Calculated properties

| Crystal | Space group | System | experiment | Functional | Remark | Heat of formation [eV/atom] |
|---|---|---|---|---|---|---|
| HfS$_{4}$Se$_{2}$Sn$_{2}$ | C2/m | two-dimensional (2D) nanosheet, 1 layer thick | - | rVV10 | - | -0.65 |
| SSeTeZn$_{3}$ | Cc | - | - | PBEsol | - | -0.61 |
| In$_{4}$LaPd | Cmcm | - | - | r²SCAN+rVV10 | - | -0.64 |
| AlRu$_{3}$Ta$_{2}$ | P4/mmm | - | - | BEEF-vdW | doubtful: it includes the strain energy of another functional's geometry | -0.54 |
| CaAg2SnGe | Cmcm | - | - | PBEsol | - | -0.33 |
| O$_{6}$SnV$_{2}$ | Cm | - | - | PBEsol | - | -2.09 |
| MgS$_{2}$SeZn$_{2}$ | Imm2 | - | - | vdW-DF2 | doubtful: it includes the strain energy of another functional's geometry | -1.11 |
| CaGe$_{2}$In$_{2}$ | P$\bar{3}$m1 | - | - | optB88-vdW | doubtful: it includes the strain energy of another functional's geometry | -0.26 |
| C$_{4}$HfTa$_{2}$W | R3m | - | - | PET-OMat-S (machine-learned potential) | - | -0.55 |
| Ga$_{2}$In$_{2}$PSb$_{3}$ | R$\bar{3}$m | - | - | PBEsol | - | 0.00 |
| SiO$_{2}$ (silica) | P6$_{2}$22 | - | SiO2 (cristobalite): formation enthalpy = -909.5 kJ/mol (298 K) | revTPSS | doubtful: it includes the strain energy of another functional's geometry | -2.81 |
| CuRh$_{3}$ | R$\bar{3}$m | - | - | MACE-MPA-0 (machine-learned potential) | - | 0.03 |
| B$_{3}$N$_{6}$NaPb$_{2}$Sr$_{2}$ | Fmmm | - | - | PET-OMAD-S (machine-learned potential) | - | -0.65 |
| Mg2ZnNiO4 | Cmmm | - | - | SCAN | not the ground state; doubtful: it includes the strain energy of another functional's geometry | -2.27 |
| SrS3 | Aea2 | - | - | LDA | doubtful: it includes the strain energy of another functional's geometry | -1.17 |
| AlPd$_{2}$ | Pnma | - | - | r2SCAN | - | -0.83 |
| Cu$_{2}$RuSc$_{8}$ | C2/m | - | - | HSE06 | doubtful: it includes the strain energy of another functional's geometry | -0.33 |
| NScTi | Pnma | - | - | r2SCAN | - | -1.38 |
| La2AuCu | Pmn21 | - | - | r2SCAN | - | -0.53 |
| AsSSb$_{3}$Sc$_{5}$ | Imm2 | - | - | MACE-MPA-0 (machine-learned potential) | - | -1.16 |
| CdHg$_{2}$Se$_{5}$Zn$_{2}$ | R3m | - | - | PBEsol | - | -0.44 |
| La$_{3}$Pd | Pnma | - | - | r2SCAN | - | -0.45 |
| CrFeSi | F$\bar{4}$3m | - | - | LDA | doubtful: it includes the strain energy of another functional's geometry | -0.29 |
| Al$_{4}$GaInSe$_{3}$Te$_{3}$ | Cm | - | - | PET-OMAD-S+D3(BJ) (machine-learned potential) | - | -0.38 |